First-principles data

SiH3(NMe2) adsorbed on β-Si3N4(10-10) with 4.5 NH2 and 4.5 NH per nm², molecular adsorbate, areal density 0.76 nm⁻²; ωB97M-V//r2SCAN+rVV10 (remark: not checked against measurements); adsorption energy (negative if bound): -0.59 eV
pristine Co(0001), Al atom (in C2H6Al; bonded to 2 C, and to 3 Co of the surface) of the adsorbed product of the step AlMe3 → AlMe2* + Me*, 1.19 nm⁻² coverage; r2SCAN on r2SCAN+rVV10 geometries (remark: the product may have lower forms); ground-state Bader charge of Al: 1.99 e; Al Bader charge (core-hole state, incl. hole charge): 1.23 e; ΔN$_{Bader}$ of the adsorbate (core-hole state minus ground state, overestimates charge transfer): 1.47
SiH$_{2}$I$_{2}$* → SiHI$_{2}$* + H* reaction on CO-precovered (6.2 CO/nm²) RuSi(110) of CsCl type with Ru/Si termination, simulation cell of 0.97 nm² in the surface plane; RPBE//rev-vdW-DF2 (remark: the clean surface's value is doubtful); TS energy shift, covered minus clean surface, gas-referenced: 1.75 eV
Rh(MeCp)(chd) adsorbed on Rh(211) precovered with 7.3 CO per nm², 1.78 nm² cell, chd: 1,3-cyclohexadiene; optB88-vdW//rev-vdW-DF2 (remark: the same calculation in rev-vdW-DF2 missed its lab check on clean surfaces; an adsorbate's ring lies on the surface, and has nearly left its metal); change in adsorbate binding energy from the clean surface (positive = weakened, negative = strengthened): 0.51 eV
Si diffusion along the Σ19 (116)[1-10] symmetric tilt grain boundary in bcc Mo; RPBE (remark: the same calculation in r2SCAN missed its lab check); activation energy for diffusion along [1-10] (including any defect formation energy): 1.39 eV
corundum (Al$_{2}$O$_{3}$), complex formed by chlorine at the oxygen position and gallium at the aluminum position, charge 0, spin 1/2, about C1 symmetry, nucleus: O with 3 Al at 1.83 to 1.93 Å and 1 Ga at 1.98 Å, 1.98 Å from the atom with the most spin; HSE06 hybrid DFT (remark: this charge is never the stable one; the sign means little, as η is near 1); C$_{Q}$(¹⁷O): 1.63 MHz; asymmetry parameter η: 0.96
gaseous 1-C4F8, name: octafluoro-1-butene; binary-encounter-Bethe (BEB) theory on G0W0 levels//ωB97X-D3(BJ) (remark: not checked against measurements); total electron-impact ionization cross section Q$_{ion}$(12 eV): 0.0656 Å²; total electron-impact ionization cross section Q$_{ion}$(15 eV): 0.314 Å²; total electron-impact ionization cross section Q$_{ion}$(20 eV): 1.70 Å²; total electron-impact ionization cross section Q$_{ion}$(30 eV): 6.06 Å²; total electron-impact ionization cross section Q$_{ion}$(50 eV): 11.4 Å²; total electron-impact ionization cross section Q$_{ion}$(70 eV): 13.7 Å²
m-HfO$_{2}$, complex formed by nitrogen at the oxygen position and nitrogen at the oxygen position, O sites: CN = 4 to Hf, d$_{avg}$ = 2.20 Å, and CN = 4 to Hf, d$_{avg}$ = 2.20 Å, M = 0 μB (q = 0), 1 μB (q = -1), metastable at q = 0; HSE06 + one-dimensional multiphonon theory (remark: one charge is never the lowest (negative U); a lower electronic state was found; the carrier changes its orbital on the way; the host also self-traps holes; other routes probably dominate; such values missed their lab check badly, and real capture can be far faster); direct multiphonon hole capture cross-section at 300 K, charge state -1: 1.9e-19 cm²; direct multiphonon hole capture cross-section at 150 K, charge state -1: 2.1e-19 cm²; direct multiphonon hole capture cross-section at 450 K, charge state -1: 2e-19 cm²; nonradiative hole capture coefficient at 300 K, direct multiphonon emission, for a centre initially in charge state -1: 1.3e-12 cm³/s; thermal activation energy of σ$_{p}$ near 300 K, hole capture by the defect in charge state -1: 0.00 eV
zinc-blende ZnSe [F-43m], Ga on Zn's site, charge +1, no free-carrier scattering, 1e20 defects/cm³; HSE06 (partly with r2SCAN force constants) + T-matrix and Boltzmann transport (remark: the same calculation in r2SCAN missed its lab check on dopants that give free carriers; the defect's scattering is probably a little low); reduction in lattice thermal conductivity at 300 K: 7.0 %; defect contribution to the thermal resistivity at 300 K: 4.3 m K/kW
hmds⁻ + BCl$_{2}$ channel of dissociative electron attachment to gaseous BCl$_{2}$(hmds), hmds: bis(trimethylsilyl)amido; PBE0-D3(BJ)//ωB97X-D3(BJ) (remark: not checked against measurements); 0 K thermochemical threshold energy: 3.02 eV
the reaction RuF5* → RuF4* + F* on Al-terminated RuAl(100) precovered with 14.9 Al per nm², 1.07 nm² cell; rev-vdW-DF2 (remark: the surface itself rearranges; the layer is metastable; further bonds break past the saddle); Ru–F distance in the transition state, breaking bond: 2.33 angstrom; TS imaginary mode frequency with a frozen slab (absolute value): 142 cm^-1; net Bader charge on the adsorbate in the activated complex: -3.87 e
N$_{2}$H$_{4}$ adsorption on fluorinated rutile-phase TiO$_{2}$(110) (5.2 F_t and 5.2 F_br per nm²), molecular adsorbate, areal density 0.87 nm⁻²; rev-vdW-DF2//r2SCAN+rVV10 (remark: not checked against measurements; depends on the slab's thickness; the surface is metastable, as it has a lower form); adsorption energy (negative if bound): -1.09 eV
Ru(CO)$_{3}$ + HBr → RuHBr(CO)$_{3}$ (gas phase, oxidative addition); PBE0-D3(BJ)//ωB97X-D3(BJ) (remark: the same calculation in ωB97M-V missed its lab check on transition metals' reaction enthalpies); Δ$_{r}$H(298 K): -222.0 kJ mol⁻¹
the reaction CH3N(CH3)CH2C(CH3)O* → CH3N(CH3)CH2C(CH2)O* + H* on Ni/Si-terminated NiSi(010) (axes b < a < c); harmonic transition-state theory on rev-vdW-DF2 (remark: this method missed its lab check on barriers); log10 k$_{f}$(200 °C) in s⁻¹: 0.7; log10 k$_{f}$(300 °C) in s⁻¹: 2.8; log10 k$_{f}$(400 °C) in s⁻¹: 4.3; log₁₀(k_−1/s⁻¹), reverse step, per site with θ = 1 for each reacting adsorbate, T = 300 °C: 6.4; log10 of the reactive sticking probability at 300 °C: 0.0
the aqueous cleavage of the Ge-O bond of Ge(OGeH3)2(OH)-OGeH3 (a cluster model of GeO2) by OH⁻, 3 further explicit waters, etchant at 1 mol/L, associative path; ωB97M-V/C-PCM//B3LYP-D4 (remark: this method missed its lab check); Gibbs free energy barrier at 25 °C (largest rise from the reactants or any preceding minimum): 35.4 kJ mol⁻¹; log10 of the per-bond transition state theory rate in s⁻¹ at 25 °C in 1 M etchant: 6.6
sulfur-doped 3C-SiC (F-43m) with [S_Si] = 7.6×10²⁰ cm⁻³ (1.56% of that sublattice), regular array of uncharged dopant atoms, r2SCAN-optimized cell of the undoped host, site point group -43m; r2SCAN meta-GGA (remark: the same calculation in HSE06 missed its lab check; another form is close in energy, and other methods may prefer it); relative change in optical effective mass due to spin-orbit coupling for the undoped host with rigid bands at the same electron density: 0.0 %